* Si(111) fully capped with H on top Si sites, 7.8 nm⁻² of which have been exchanged for Cl, one impact of a neutral 50 eV Ar atom, incident at 0° to the surface normal, trajectory 1.72 Å from Cl (height 2.1 Å above the top) and 1.72 Å from a top-level Si, 0 K slab, depth zero at the host's highest atom and increasing inward: r²SCAN molecular dynamics (remark: one trajectory, not a mean) kinetic energy of the substrate at t = 0.8 fs 0.00 eV, kinetic energy of the substrate at t = 5 fs 0.00 eV, kinetic energy of the substrate at t = 9.2 fs 0.00 eV, kinetic energy of the substrate at t = 13.5 fs 0.06 eV, kinetic energy of the substrate at t = 17.9 fs 0.69 eV, kinetic energy of the substrate at t = 22.5 fs 2.78 eV